DFT results

| Crystal | Symmetry | Theory | Result |
|---|---|---|---|
| NpHO | No. 166 | r2SCAN meta-GGA | field gradient Vzz (O) 0.60 ×10²¹ V/m²; field gradient's asymmetry (O) 0.77; quadrupole coupling size (O) 0.370 MHz; highest NQR line (O) 0.102 MHz; field gradient Vzz (H) 0.131 ×10²¹ V/m²; field gradient's asymmetry (H) 0.69 |
| WTaB | No. 63 | r2SCAN meta-GGA | mean Bader charge (Ta) 1.27 e; mean Bader charge (W) -0.16 e; mean Bader charge (B) -1.11 e |
| Pd2ScSi | No. 62 | r2SCAN meta-GGA | mean Bader basin volume (Sc) 11.0 Å³; mean Bader basin volume (Pd) 19.7 Å³; mean Bader basin volume (Si) 13.6 Å³ |
| La2GeSe | No. 15 | r2SCAN+rVV10 | electrons per atom (filled shells, La 5d) 2.0; electrons per atom (filled shells, La 4f) 0.1; band centre from the Fermi level (filled shells, La 4f) -1.42 eV; electrons per atom (filled shells, Ge 4s) 1.4; band centre from the Fermi level (filled shells, Ge 4s) -7.18 eV; electrons per atom (filled shells, Ge 4p) 3.1 |